Simulation summary

simple cubic Bi (Pm-3m) (external pressure of 2 GPa) was studied in r2SCAN+rVV10, where its calculated band gap equals 0.00 eV. Experimentally, Bi (phase not stated) has a band gap of 0.8 eV (monolayer, planar honeycomb bonded to SiC(0001), topologically nontrivial gap).